First-principles data

Compound	System	Method	Remark	Result
gaseous LuBr2	name: lutetium dibromide	r2SCAN-D4//ωB97X-D3(BJ)	not checked against measurements	VIE 7.06 eV; adiabatic ionisation energy 6.88 eV; vertical electron affinity 1.44 eV; adiabatic electron affinity 1.56 eV; vertical photodetachment energy of the anion 1.71 eV
gaseous NHBr2	name: dibromoamine	B2GP-PLYP-D3(BJ)//ωB97X-D3(BJ)	-	VIE 9.83 eV
gaseous Hf(NMe2)(OMe)	name: (dimethylamido)(methoxo)hafnium	ωB97M-V//ωB97X-D3(BJ)	not checked against measurements	VIE 6.36 eV; adiabatic ionisation energy 6.02 eV
gaseous MoOClI	name: chloroiodooxomolybdenum	CCSD(T)//ωB97X-D3(BJ)	not checked against measurements	VIE 8.93 eV; adiabatic ionisation energy 8.83 eV; adiabatic electron affinity 2.26 eV
gaseous Si(OMe)	name: methoxosilicon	PBE0-D3(BJ)//ωB97X-D3(BJ)	not checked against measurements	VIE 6.86 eV; adiabatic ionisation energy 6.35 eV; vertical electron affinity 0.41 eV; adiabatic electron affinity 0.57 eV; vertical photodetachment energy of the anion 0.71 eV
gaseous In(NCO)3	name: tris(isocyanato)indium	ωB97M-V//ωB97X-D3(BJ)	not checked against measurements	VIE 11.29 eV; adiabatic ionisation energy 10.45 eV; vertical electron affinity 0.87 eV; adiabatic electron affinity 2.78 eV; vertical photodetachment energy of the anion 3.94 eV
gaseous RhF3	name: rhodium trifluoride	PBE0-D3(BJ)//ωB97X-D3(BJ)	not checked against measurements	VIE 11.54 eV; vertical electron affinity 2.90 eV
gaseous InMe2(StBu)	name: (tert-butanethiolato)dimethylindium	ωB97M-V//ωB97X-D3(BJ)	not checked against measurements	VIE 8.40 eV; adiabatic ionisation energy 7.84 eV; adiabatic electron affinity 0.57 eV; vertical photodetachment energy of the anion 1.43 eV